ωB97M-V//ωB97X-D3(BJ) run on gas-phase dissociative electron attachment e⁻ + SnMe(NMe2) → SnMe + NMe2⁻ (remark: not checked against measurements) finished: Eth (thermochemical, 0 K) = 2.20 eV